With harmonic transition-state theory on optB88-vdW//rev-vdW-DF2, we obtain for the reaction cyclo[C(CH3)(CHC(CH3)(O))OSi]* → SiOC(CH3)(CHC(CH3)(O))* on Rh(100) (remark: the same calculation in rev-vdW-DF2 missed its lab check on barriers; further bonds break past the saddle) a log10 of the forward rate constant in s⁻¹ (200 °C) of -0.5, a log10 of the forward rate constant in s⁻¹ (300 °C) of 1.9, a log10 of the forward rate constant in s⁻¹ (400 °C) of 3.6 and a log10 of the backward rate constant in s⁻¹ (300 °C) of 5.7.